First-principles data

Q: What does PBEsol ΔSCF on r²SCAN+rVV10 geometries give for a Xe atom (no bond to the surface) of reacted XeF2 (split into Xe (with no bond to the surface) and 2 × F (on Ge)) on H-covered Ge(100)-p(2×1) with all dimers doubly occupied (one H per dimer Ge) (coverage 0.78 per nm²) (remark: not checked against measurements; other products may be lower)?
A: The Xe 3d5/2 chemical shift referenced to the xenon atom bonded to 2 F in the free XeF₂ molecule is -4.48 eV.